Computed values

compound	theory	volume [Å³ per atom]
chalcopyrite lithium indium diselenide	SevenNet-0 (machine-learned potential)	27